Calculated properties

crystal; space group; functional; incompressibility [GPa]
SnSi5; R32; r2SCAN; 84
Na5HCl4; I4/mmm; PBEsol; 25
Fe3Ir4; I4/mmm; MACE-MPA-0 (machine-learned potential); 219
TiTaMo4; Cmmm; PET-OMat-S (machine-learned potential); 215